Compound  Symmetry  Functional  Result
C4H8BF4LiO  P21/c  r²SCAN+rVV10  field gradient Vzz (Li) -0.114 ×10²¹ V/m²; field gradient's asymmetry (Li) 0.34; quadrupole coupling size (Li) 0.110 MHz; highest NQR line (Li) 0.056 MHz; field gradient Vzz (B) -0.51 ×10²¹ V/m²; field gradient's asymmetry (B) 0.21
Ti<sub>6</sub>FeSi<sub>2</sub>  No. 189  r2SCAN  volume 15 Å³ per atom
SbPoBr  No. 156  r²SCAN+rVV10 shifted to the HSE06 gap  refractive index at 589 nm (across c) 5.07; refractive index at 589 nm (along c) 4.19
NbVO<sub>4</sub>  No. 88  r²SCAN+U  Curie temperature 26 K; mean field temperature 53 K; Curie Weiss temperature 53 K; magnon bandwidth 32 meV; spin wave stiffness 8.9 meV Å²; exchange stiffness 0.12 pJ/m
Gd<sub>2</sub>TeO<sub>6</sub>  No. 19  r²SCAN shifted to the HSE06 gap  onset of direct absorption at 1 per μm 5.46 eV; calculated onset above band gap 0.36 eV; onset of direct absorption at 10 per μm 5.98 eV; direct absorption at 589 nm 0.00 per μm; efficiency of an ideal solar cell 0.5 μm thick by direct absorption 0.0 %
Mg<sub>2</sub>(PO<sub>4</sub>)(OH)·3H<sub>2</sub>O  No. 14  r2SCAN  energy above hull 0.0 meV/atom; cohesive energy 4.38 eV/atom; density 2.33 g/cm³
Fr2Rb5O2Br3  I4/mmm  r²SCAN+rVV10 shifted to the HSE06 gap  refractive index at long wavelengths 1.70; electronic permittivity 2.89; refractive index at 589 nm 1.76; birefringence at long wavelengths 0.095; birefringence at 589 nm 0.181; onset of direct absorption at 1 per μm 1.94 eV
K<sub>2</sub>Al(IO<sub>3</sub>)<sub>6</sub>  No. 148  r2SCAN  net spin moment (with spin-orbit coupling) 0.84 μB per formula unit
KCu<sub>6</sub>Cl<sub>12</sub>  No. 148  r²SCAN+rVV10  magnetisation 0.14 T; spin polarisation at Fermi level -100 %
YMgGaSn  No. 47  r2SCAN  resistivity times mean free path along worst axis 14.3 ×10⁻¹⁶ Ω m²
Y<sub>3</sub>Ni<sub>8</sub>In  No. 160  r2SCAN  colour CIELAB (L*) 80; colour CIELAB (a*) 1; colour CIELAB (b*) 5; colour CIELAB (C*) 5
ZrRh<sub>2</sub>Au  No. 123  r2SCAN  net magnetic moment 0.1 μB per atom
UGeCl<sub>6</sub>  No. 148  r²SCAN+U  net magnetic moment 0.2 μB per atom
Ti<sub>4</sub>CuAuN<sub>2</sub>  No. 187  r2SCAN  permittivity at 633 nm (ε1) 0.74; permittivity at 633 nm (ε2) 18
Ta<sub>3</sub>Nb<sub>2</sub>W  No. 11  r2SCAN  field gradient Vzz (W) 3.41 ×10²¹ V/m²; field gradient's asymmetry (W) 0.62
Sc<sub>5</sub>Ir<sub>4</sub>Zn  No. 123  r2SCAN  formation energy -1.0 eV per atom